Simulation summary

GAM run on AsLaNZn in P63mc, No. 186 finished: DOS near EF (about ±0.2 eV) = 0.993 states/eV per atom
HSE run on AlGaN4Sc2 in P2/m, No. 10, point defect Pb_Al, 1 of 4 replaced finished: calculated largest spacing between adjacent energy levels near the Fermi level = 2.432 eV, calculated energy of the lowest unoccupied state relative to the highest occupied state = 0.000 eV
r²SCAN run on Al2CuNb in P4/mmm, No. 123, point defect Pd_Cu, 1 of 8 replaced finished: unit-cell edge length a = 3.983 Å, lattice parameter c = 3.749 Å, average distance from the dopant site to its 12 nearest neighbors = 2.773 Å, relative variation of the volume per atom = 0.745 %
r²SCAN run on LiAlP2S6, Te substituting for P in a sheet, 1 in 8 finished: EA = 5.1 eV
r²SCAN run on HfZr2CN2 in I4/mmm, (110) surface, 9.1 Å film finished: ⟨dNN⟩ = 2.203 Å, film thickness t from the outermost nuclear positions = 7.005 Å, closest atom–atom distance = 2.102 Å
OFR2 run on O3Re in P6/mmm, No. 191 finished: DOS near EF (about ±0.2 eV) = 0.199 states/eV per atom, mean Fermi velocity ⟨vF⟩ = 7.348 10⁵ m/s
GGA-PBEsol run on Ge8Si3Sn3 in Cm, No. 8 finished: mixing enthalpy with respect to C2/m Sn3Ge4 and C2/m Si3Ge4 = 24.48 meV atom⁻¹
HSE run on CsLiCu2Br4 in I222, (010) surface, 12.5 Å film finished: calculated band-gap energy = 4.0 eV
r²SCAN run on MnFePt2Ni4 in Pmm2, neutral Ni vacancy (site 4 of 4), 32-atom cell, from the pure elements finished: energy of formation = 2.0 eV
r²SCAN-L run on K4Li2AlGaP4 in I222 (remark: doubtful) finished: hole effective mass (harmonic mean over directions) = 2.069 m_e
HSE run on Al7As2InP6 in Cm, No. 8, point defect As_Al^× (site 4 of 7), supercell of 32 atoms finished: mean outward displacement of first-shell atoms from the defect site = 0.113 Å, largest host-atom relaxation distance = 0.131 Å
vdW-DF-cx run on AgCa2MgSr2 in P-1, No. 2 finished: calculated band-gap energy = 0.0 eV